Computed values

Fe2Pd6Pt (space group P21/c) / r2SCAN / DOS at the Fermi level (SOC included): 0.57 per eV per atom
La4CoTe2 (space group I4/mmm) / r²SCAN+rVV10 / DOS at the Fermi level (SOC included): 0.71 per eV per atom
TiTa2B6 (space group P6/mmm) / r2SCAN / DOS at the Fermi level (SOC included): 0.24 per eV per atom / cohesion energy calculated with SO coupling: 7.17 eV per atom
ScSn6Sr3 (space group R-3c, no. 167) / r2SCAN / DOS at the Fermi level (SOC included): 0.55 per eV per atom